First-principles data

Task: estimate the r²SCAN result for triclinic Pd$_{4}$Au$_{5}$In (P$\bar{1}$).
Answer: mean Pd Bader volume 15.8 Å³, mean Au Bader volume 17.8 Å³ and mean In Bader volume 14.5 Å³

Task: estimate the r²SCAN+rVV10 result for Ba2CdBiP (P21/m).
Answer: mean Ba Bader volume 31.0 Å³, mean Cd Bader volume 28.4 Å³, mean Bi Bader volume 54.4 Å³ and mean P Bader volume 37.2 Å³